Computed values

r2SCAN ΔSCF predicts that the Sc–N complex (Sc_Hf–N_O) in ordered Hf0.5Zr0.5O2 (space group Pc) (polar orthorhombic phase, Hf and Zr in alternate (001) planes, charge +2, on the O site with 2 Hf at 2.04 to 2.13 Å and 1 Zr at 2.17 Å, atom: O with 1 N at 1.47 Å, 1 Sc at 2.12 Å, 1 Zr at 2.31 Å and 1 Hf at 2.64 Å, 1.5 Å from the defect) (remark: such values missed their lab check) has an O 1s binding energy shift with respect to the corresponding site in the pristine bulk of 2.23 eV, an O 1s BE shift referenced to the mean over O sites in the pristine host of 2.01 eV, an initial-state component of the oxygen 1s XPS chemical shift, referenced to the same crystallographic site in the defect-free host of 2.22 eV and a core-hole screening component of the oxygen 1s XPS chemical shift vs. the same crystallographic site in the defect-free crystal of 0.01 eV.
r2SCAN+rVV10 gives polar orthorhombic (Pca21) ZrO2 with Tb on 18.8% of the cation sites and compensating vacancies on 4.69% of the O sites (stress-free, one quasi-random Zr26Tb6O61 cell) (remark: not checked against measurements; the polar phase is strongly distorted; a more distorted form of the stress-free polar phase is lower) a lattice constant a of 5.249 Å, a unit-cell dimension along the b axis of 5.139 Å and a c-axis length of 5.171 Å.